Simulation summary

Task: estimate the AMSET without the carriers' screening of phonons (r2SCAN's bands fitted to HSE06's, with spin-orbit coupling) result for Cd1 Cu1 Sc1 Te4 Tl2 in C2/m.
Answer: AMSET-calculated hole mobility μh at 600 K 7 cm² V⁻¹ s⁻¹, (S²σ)_max for hole doping (AMSET, T = 600 K) 6.1 μW/(cm K²), S (AMSET, p = 10¹⁹ cm⁻³, T = 600 K) 415 μV K⁻¹, peak p-type ZT at 600 K with an assumed lattice thermal conductivity 0.29, second-best-axis μp at 600 K computed with AMSET 5 cm² V⁻¹ s⁻¹ and polar optical phonon scattering rate of holes in the pure crystal at 600 K 291.2 per ps

Q: What does r2SCAN+rVV10 give for PoTe in P3221?
A: The ΔHf is -0.02 eV per atom.

Q: What does DD-r2SCANH with spin-orbit coupling give for O3 P1 Tl1 in P-421c?
A: The computed electronic band gap is 5.61 eV.

Q: What does r2SCAN+rVV10 give for Ag2 Cd1 Mg2 Se4(10-14) surface in R-3m?
A: The surface energy per unit area is 0.55 J m-2.

Q: What does HSE06+D3 give for Bi2 Sr1 Te4 in R-3m?
A: The net spin moment is 0.00 μB/atom.

Q: What does r2SCAN give for Al1 Co4 Mn2 Sn1(10-11) surface in R-3m?
A: The surface energy per unit area is 1.98 J m-2.

Q: What does r2SCAN give for Hf2 O9 P2 in Cmce?
A: The lattice contribution to the thermal conductivity along a at 300 K (Boltzmann transport, r2SCAN functional) is 7.65 W/(m·K), the b-axis κl at T = 300 K obtained by solving the BTE with the r²SCAN functional is 5.24 W/(m·K), the r2SCAN BTE lattice thermal conductivity along c at 300 K is 5.08 W/(m·K), the r2SCAN BTE mean free path Λ50 at 50% thermal conductivity accumulation at 300 K is 44.5 nm, the direction-averaged phonon thermal conductivity of the isotopically pure crystal at 300 K from the Boltzmann transport equation with r2SCAN is 6.00 W/(m·K) and the four-phonon scattering rate of heat-carrying phonons normalized to their total rate at 300 K (Boltzmann equation, r2SCAN functional) is 11.0 %.

Task: estimate the r2SCAN result for Ni1 Ti2 in Fd-3m.
Answer: shear modulus G 51 GPa and tensile modulus 137 GPa

Task: estimate the HSE06 with independent particles result for F6 In2 Li1 Mo1 in Fm-3m (wavelength: 193).
Answer: absorption coefficient α at λ = 193 nm from the HSE06 band structure 60.42 per μm, HSE06 high-frequency dielectric constant in the independent-particle approximation 3.51 and Abbe number νd calculated with HSE06 bands 19.2

Task: estimate the r2SCAN result for Ca1 H1 Mg1 N1 in Pmmn.
Answer: volume per atom 13.9 A^3/atom

Q: What does r2SCAN+rVV10 give for K1 S2 Sb1(001) surface in C2/c?
A: The surface energy per unit area is 0.26 J m-2.

Q: What does HSE06 give for Ge2 O6 Pt1 in P42/mnm?
A: The computed electronic band gap is 3.38 eV.

Q: What does r2SCAN give for Ga1 O6 Sc3 in R-3?
A: The bulk modulus B0 is 190 GPa.

Q: What does HSE06 give for defect chalcopyrite HgIn2Te4 in I-4?
A: The computed electronic band gap is 1.30 eV.
Measurements on it find a band gap of 0.86 eV (defect chalcopyrite, 298 K, structure assignment uncertain).

Task: estimate the r2SCAN+U result for Ba4 Cl6 Fe4 O16 Pb1 Sn2 Sr4 in P-4m2.
Answer: density 5.24 g/cm3 and formation energy ΔEcp relative to the most competing phases 51 meV per atom

Q: What does r2SCAN, with a whole hole give for S in R-3?
A: The σ_abs at the first S K-edge XAS peak (FCH) is 0.408 Mb, the position of the first S K-edge XANES peak (full core hole) is 2471.9 eV, the S K-edge E0 (first inflection, FCH) is 2471.4 eV and the position of the sulfur K-edge absorption maximum in the full core-hole (FCH) approximation is 2471.9 eV.

Q: What does HSE06 give for Cd1 Ir1 O6 Sn1 in P312?
A: The computed direct band gap is 1.69 eV.

Q: What does r2SCAN+U give for Cr1 F4 V1 in C2/m?
A: The ΔHf is -2.83 eV per atom.

Task: estimate the r2SCAN result for La4 O24 Pb4 Ti7(01-1) surface in P1.
Answer: surface energy per unit area 0.99 J m-2

Q: What does r2SCAN+rVV10 give for Al1 As4 Ge1 In3 Si1 in Pmn21?
A: The shear modulus G is 36 GPa and the tensile modulus is 92 GPa.

Task: estimate the r2SCAN, with HSE06's ε∞ result for YTiRuO6 in P312.
Answer: ω_max(Γ) with LO–TO splitting 756 cm^-1 and static birefringence Δn(0) 2.57

Task: estimate the r2SCAN+rVV10 result for As1 Ru1 Se1(001) surface in Pc (remark: may be polar).
Answer: surface energy per unit area 1.38 J m-2

Q: What does rev-vdW-DF2 give for N1 Ta3 in Immm?
A: The density is 15.73 g/cm3, the formation energy ΔEcp relative to the most competing phases is 114 meV per atom and the density of states at the Fermi level is 0.81 per eV per atom.

Task: estimate the HSE06 result for Al3 I1 Li4 Te6 in R3.
Answer: computed electronic band gap 3.47 eV